Calculated properties

Ti5Si3-on-Ti5Si3(0001) thermal ALD (Si/Ti-terminated starting surface, TiI4 pulse then SiH2Cl2 pulse), doses: 10 Pa for 2 s then 100 Pa for 10 s, with 5 s purges by a mean-field microkinetic model on optB88-vdW//rev-vdW-DF2 (worse than guessing on published processes) (remark: this model missed its lab check; some by-products' volatility is assumed; no growth of Ti5Si3, with solid TiCl3 favoured; that may be false, as this functional puts deposition too far uphill) → net GPC (Si, 100 °C) 0.00 atoms/nm², net GPC (Ti, 100 °C) 0.00 atoms/nm²